| crystal | symmetry | theory | calculated band gap [eV] |
|---|---|---|---|
| bismuth indium sulfide Bi3InS6 | P21/m | DD-RSH-CAM with spin-orbit coupling | 1.47 |
| zirconium silicide Zr8Si | I4/mmm | r2SCAN | 0.00 |